Computed values

Task: estimate the HSE06 result for the (11-20) rhombohedral Ti-Nb-Mo-Ru compound TiNbMo<sub>4</sub>Ru<sub>2</sub> surface (R-3m) (film thickness 11.0 Å) (remark: doubtful: it includes the strain energy of another functional's geometry).
Answer: surface energy 2.65 J/m2